DFT results

## Mg$_{2}$Zn$_{5}$STe$_{6}$ (Cm, No. 8)
HSE results
ΔE$_{f}$: -0.75 eV/atom

## MgPb2ZnTe4 (P3m1)
LDA results
computed direct band gap: 1.379 eV

## NaB$_{6}$C (Amm2, No. 38), +3% biaxial strain in the (001) plane
HSE results
volume per atom: 8.4 Å^3/atom

## C14H30Cl2N4O8 (P1)
M05-2X results
computed electronic band gap: 8.76 eV

## CaHfPb2O6 (P4mm)
GGA-PBEsol results
ΔE$_{f}$: -2.10 eV/atom

## FeSbO$_{4}$ (I4$_{1}$md, No. 109), +2.4% biaxial strain in the (001) plane
HSE03 results
computed direct band gap: 2.672 eV

## Cd$_{4}$SnO$_{5}$ (I4/mmm, No. 139)
MACE-MPA-0 (machine-learned potential) results
volume per atom: 14.2 Å^3/atom

## C$_{13}$H$_{11}$Br$_{2}$N$_{2}$Sb (Cm, No. 8), +1.6% biaxial strain in the (001) plane
GW (G0W0 from r2SCAN) results
computed direct band gap: 4.324 eV

## VZnGa$_{2}$ (I$\bar{4}$m2, No. 119), -1.2% uniaxial strain along [001]
r²SCAN results
volume per atom: 14.1 Å^3/atom

## Ge3Cl8 (F-43c), at 2 GPa
rVV10 results
CBM effective mass: 0.88 m₀

## AlB2-type USi$_{2}$, +3% biaxial strain in the (10-10) plane
HSE results
computed electronic band gap: 0.00 eV

## PbPd$_{6}$Bi (P4/mmm, No. 123)
HSE results
volume per atom: 16.9 Å^3/atom

## RbClF (I4/mmm, No. 139)
LDA results
computed direct band gap: 2.988 eV

## NaScAg$_{2}$Cl$_{6}$ (R3, No. 146), at 3 GPa
HSE results
lattice parameter a: 6.695 angstrom
unit-cell parameter c: 17.46 angstrom
calculated density: 3.649 g/cm³
average nearest-neighbor distance ⟨d$_{NN}$⟩: 2.512 angstrom
shortest Sc–neighbor distance in the first coordination shell: 2.467 angstrom
maximum first-shell bond length around scandium: 2.476 angstrom

## Cd$_{3}$Hg$_{3}$Se$_{5}$Te (C2/m, No. 12)
HSE results
DOS within ~0.4 eV of E$_{F}$: 0.223 states/eV per atom

## Ga$_{2}$ScB$_{2}$N$_{5}$ (R3m, No. 160)
r²SCAN results
CBM effective mass: 3.27 m₀